First-principles data

formula, space group, theory, energy of formation [eV per atom]
Pd8AgGe2, C2/m, MACE-MPA-0 (machine-learned potential), -0.31